DFT results

Within r2SCAN+SOC, La4AuZn2Al [C2/m] is found to have a near-Fermi-level density of states (DOS, window half-width ≈ 0.4 eV) of 0.816 states/eV per atom.
Within rVV10, a neutral selenium-on-sulfur antisite in TaW3S2Se6 [P-6m2] (48-atom simulation cell, with respect to the elemental phases) is found to have an E_form of 0.54 eV.
a Sc4Pd2NiZn(11-20) slab [R-3m] (6.9 Å slab) was studied in GGA-PBEsol, where its surface energy σ equals 1.36 J m⁻².
Within GGA-PBEsol, Fe5Pt4Pd [P4/mmm] is found to have a cell length a of 2.686 Å, a cell parameter along the c axis of 18.55 Å, a crystallographic density Dx of 14.47 g/cm³, a ⟨dNN⟩ of 2.654 Å and a smallest interatomic separation of 2.650 Å.
Within r²SCAN, a mercury dopant on a thallium site in CsTlTe [P3m1] (site fraction 1/9) is found to have a net spin magnetic moment per cell of 1 μ_B and a largest on-site spin moment of 0.176 μ_B.
Se substituting for S in Cd4STe3 [Amm2] (1 in 4) was studied in r²SCAN, where its cell length a equals 4.529 Å, its unit cell dimension b equals 9.072 Å, its cell parameter along the c axis equals 12.79 Å, its average distance from the dopant site to its 4 nearest neighbors equals 2.715 Å and its relative change in volume per atom equals 0.768 %.
Within rVV10, a tellurium dopant on a selenium site (site 1 of 7) in ZrSn3SSe7 [P1] (site fraction 1/14) is found to have a cell length a of 3.900 Å, a unit cell dimension b of 6.807 Å, a cell parameter along the c axis of 12.88 Å, an average distance from the dopant site to its 3 nearest neighbors of 2.986 Å and a relative change in volume per atom of 2.133 %.
ordered BaAl0.5Ga1.5O4 [P3] was studied in LAK (remark: doubtful: it includes the strain energy of another functional's geometry), where its enthalpy of formation equals -2.74 eV per atom.